Within AM05, Pb3Zr2HfO9 (P3m1) is found to have a reciprocal of the direction-averaged inverse hole effective mass of 0.954 mₑ.